DFT results

Within r2SCAN, TiTaAl (P6_3/mmc, No. 194) (remark: metallic, and in good metals electrons carry most of the heat) is found to have an electronic contribution to the thermal conductivity at 300 K (Wiedemann–Franz law) of 23 W/(m·K), a K/μ of 1.66, a compressional wave velocity of 5.74 km s⁻¹, a transverse elastic wave velocity v_t of 3.32 km s⁻¹, an average speed of sound of 3.69 km s⁻¹, a θ_D of 431 K and a κ_ph,min of 1.1 W/(m·K).
Within r²SCAN+rVV10, Sr3SnBr8 (C222, No. 21) is found to have a mean atomic volume of 39.1 Å³ per atom.
Within r2SCAN, InRh4S8 (F-43m, No. 216) is found to have an absorptive part of the interband relative permittivity at 3 eV of 12 and an absorptive part of the interband relative permittivity at 5 eV of 6.1.
K2Pb2TeSe2 (C2/m) was studied in r²SCAN+rVV10, where its mean atomic volume equals 37.6 Å³ per atom.
Within r2SCAN, Sr4AgSn3 (Pmm2, No. 25) is found to have an E_f of -0.64 eV atom⁻¹.
MgCd3O4 (Pmmm) was studied in r2SCAN, where its E_f equals -1.62 eV atom⁻¹.
Tl2HgI2F2 (C2/m) was studied in r²SCAN+rVV10 shifted to the HSE06 gap, where its principal refractive index at 589 nm (25° from a) equals 2.23, its n (E ∥ b, λ = 589 nm) equals 2.50 and its index of refraction at 589 nm for light polarized 12° from the c-axis equals 2.52.
Ti5GaSb2 (I4/mcm) was studied in r2SCAN, where its density of states at the Fermi energy equals 0.65 per eV per atom.
Within r2SCAN, SrNiIn6 (P4/mmm, No. 123) is found to have a Re ε_r at 633 nm wavelength of -5.1 and an Im(ε) at 633 nm of 30.
Ca2Pt2Cu (C2/c, No. 15) was studied in r2SCAN, where its principal EFG component V_zz at the Ca site equals 2.98 ×10²¹ V/m², its asymmetry parameter of the electric field gradient at Ca equals 0.59, its magnitude of e²qQ/h at the Ca site equals 2.94 MHz, its maximum calcium nuclear quadrupole resonance (NQR) frequency equals 0.608 MHz, its principal EFG component V_zz at the Cu site equals -4.34 ×10²¹ V/m² and its asymmetry parameter of the electric field gradient at Cu equals 0.50.
Within r2SCAN, La5RuGa2 (Pbam, No. 55) is found to have a reflectivity (450 nm) of 54 %, a reflectivity (550 nm) of 56 %, a reflectivity (633 nm) of 57 % and a reflectivity (650 nm) of 57 %.
Within r²SCAN+rVV10, Mg4MnSe5 (Cm, No. 8) is found to have an average Bader volume of Mg of 6.8 Å3, an average Bader volume of Mn of 15.5 Å3 and an average Bader volume of Se of 43.1 Å3.